## InGa2ScN4 in P3m1, +1% uniaxial strain along [0001]
GGA-PBEsol results
minimum optical phonon frequency ω_min at the Γ point (imaginary modes negative): 75.89 cm⁻¹

## CdHgSe2 in P3m1, -1.2% uniaxial strain along [1-100]
Stillinger-Weber (force field) results
minimum optical phonon frequency ω_min at the Γ point (imaginary modes negative): 58.56 cm⁻¹

## HfZrSiO6 in P3m1
CHGNet 0.3.0 (machine-learned potential) results
minimum optical phonon frequency ω_min at the Γ point (imaginary modes negative): -410.3 cm⁻¹

## MnFe3 in Pm-3m, +1% biaxial strain in the (001) plane
MEAM (force field) results
minimum optical phonon frequency ω_min at the Γ point (imaginary modes negative): 127.8 cm⁻¹

## NiNb2Se6 in P42/mnm
PET-OMat-S (machine-learned potential) results
minimum optical phonon frequency ω_min at the Γ point (imaginary modes negative): -30.68 cm⁻¹

## chalcopyrite MgSiP2, +0.8% uniaxial strain along [001]
GGA-PBEsol results
minimum optical phonon frequency ω_min at the Γ point (imaginary modes negative): 113.9 cm⁻¹

## Al7PAs6 in Imm2
PET-OMat-S (machine-learned potential) results
minimum optical phonon frequency ω_min at the Γ point (imaginary modes negative): 59.58 cm⁻¹

## CsTlPtCl3Br3 in R3m
GGA-PBE results
minimum optical phonon frequency ω_min at the Γ point (imaginary modes negative): 11.49 cm⁻¹
mean electronic dielectric constant ε_∞: 3.683